At the BEEF-vdW level, the (100) surface of LaRhNiGa2 [P4/nmm] (4.3 Å film) shows a workfunction of 2.9 eV. According to HSE06, the GaMgNO(100) surface [Pca21] (14.0-Å-thick slab) has an E_surf of 1.6 J/m2. At the r²SCAN+rVV10 level, a sheet of SrPb2O2Cl2 [C2/m] (2 layers) shows a cleaving energy of 0.3 J/m2. At the LDA level, Mg4Au2Sn [R-3m] shows a density of states within about 0.4 eV of the Fermi energy of 0.326 states/eV per atom. According to r²SCAN+rVV10, the CuV5(010) surface [Cmmm] (18.0-Å-thick slab) has a density of states within about 0.2 eV of the Fermi energy of 1.343 states/eV per atom. According to r²SCAN, SnPdNi3Ag [R3m] (remark: doubtful: the cell and its end members may not have kept one structure) has an energy of mixing ΔE_mix (reference states: AgNi4Sn and AgPd4Sn, both in space group F-43m) of 2.084 meV/atom. At the PET-OMAD-S (machine-learned potential) level, ordered Hg0.5Zn0.5S [Pna21] shows a bulk modulus B of 67 GPa. According to r²SCAN, the (010) surface of Ta5Co [Cmmm] (6.6 Å film) has a density of states within about 0.2 eV of the Fermi energy of 1.022 states/eV per atom.